DFT results

We ran HSE06 on r²SCAN geometries on an O atom (bonded to 2 In and 2 Zn; 3.89 Å from the defect) at an O vacancy holding one H (charge +1; as H on metal; the missing O was bonded to 1 In and 3 Zn; nearest metals Zn at 1.7 Å, In at 1.9 Å, Zn at 2.2 Å, Zn at 2.7 Å and In at 3.3 Å) in amorphous oxide of In and Zn in the atomic ratio 1:2 (remark: such values missed their lab check; a learned potential made the glass) and found that its nuclear quadrupole coupling constant C_Q of ¹⁷O is -3.41 MHz.
We ran r2SCAN on an O atom (bonded to 3 Ga; 2.39 Å from the defect) at an O vacancy holding one H (charge -1; as H on metal; the missing O was bonded to 1 In and 2 Ga; nearest metals Ga at 1.6 Å, Ga at 2.0 Å, In at 2.2 Å, Ga at 3.3 Å and Ga at 3.3 Å) in amorphous oxide of In and Ga in the atomic ratio 1:5 (remark: such values missed their lab check; a learned potential made the glass; metals trap two of the electrons, and in HSE06 such forms are almost never as stable as charge +1) and found that its nuclear quadrupole coupling constant C_Q of ¹⁷O is 5.63 MHz and its quadrupolar asymmetry is 0.17.
When an O atom (bonded to 3 In and 2 Zn; 3.43 Å from the defect) at interstitial H (charge +1; as a hydroxyl; nearest metals Ga at 2.4 Å, Zn at 2.7 Å, In at 2.7 Å, Ga at 2.8 Å and In at 3.2 Å) in amorphous mixed oxide of indium, gallium and zinc in the atomic proportions 3:2:1 is calculated with HSE06 on r²SCAN geometries (remark: such values missed their lab check; a learned potential made the glass), the nuclear quadrupole coupling constant C_Q of ¹⁷O is -3.39 MHz.
We ran HSE06 on r²SCAN geometries on an O atom (bonded to 4 Zn; 3.24 Å from the defect) (the higher in coupling of 2 such) at an O vacancy (charge 0; the missing O was bonded to 4 Zn; nearest metals Zn at 1.5 Å, Zn at 1.5 Å, Zn at 1.9 Å, Zn at 2.4 Å and Zn at 3.4 Å) in amorphous Ga-Zn oxide (Ga:Zn = 1:5) (remark: such values missed their lab check; a learned potential made the glass) and found that its nuclear quadrupole coupling constant C_Q of ¹⁷O is 1.94 MHz.
We ran HSE06 on r²SCAN geometries on an O atom (bonded to 3 In and 1 Ga at 1.92 to 2.36 Å) in amorphous mixed oxide of indium, gallium and zinc in the atomic proportions 2:1:1 (pristine, quenched model 8) (remark: such values missed their lab check; a learned potential made the glass; the sign means little, as η is near 1) and found that its nuclear quadrupole coupling constant C_Q of ¹⁷O is 3.66 MHz.
We ran HSE06 on r²SCAN geometries on an O atom (bonded to 1 In, 1 Ga and 2 Zn; to 1 In, 2 Ga and 1 Zn without the defect; 1.65 Å from the defect) at an O vacancy (charge +2; the missing O was bonded to 1 Ga and 3 Zn; nearest metals Zn at 2.0 Å, Zn at 2.0 Å, Ga at 2.2 Å, Zn at 2.8 Å and Ga at 3.0 Å) in amorphous In-Ga-Zn oxide (In:Ga:Zn = 1:3:6) (remark: such values missed their lab check; a learned potential made the glass; includes a lasting rearrangement of the glass) and found that its nuclear quadrupole coupling constant C_Q of ¹⁷O is 4.06 MHz.
When an O atom (bonded to 3 In; 3.56 Å from the defect) at an O vacancy (charge +2; the missing O was bonded to 1 In and 2 Ga; nearest metals Ga at 2.1 Å, Ga at 2.2 Å, In at 2.8 Å, In at 3.4 Å and In at 3.5 Å) in amorphous mixed oxide of indium, gallium and zinc in the atomic proportions 3:1:1 is calculated with HSE06 on r²SCAN geometries (remark: such values missed their lab check; a learned potential made the glass), the nuclear quadrupole coupling constant C_Q of ¹⁷O is 4.43 MHz.
We ran HSE06 on r²SCAN geometries on an O atom (bonded to 1 In and 2 Ga; 3.83 Å from the defect) at an O vacancy (charge 0; the missing O was bonded to 1 In and 2 Ga; nearest metals Ga at 1.6 Å, In at 1.7 Å, Ga at 1.9 Å, Ga at 3.0 Å and Ga at 3.4 Å) in amorphous oxide of In and Ga in the atomic ratio 1:2 (remark: such values missed their lab check; a learned potential made the glass) and found that its nuclear quadrupole coupling constant C_Q of ¹⁷O is 5.44 MHz.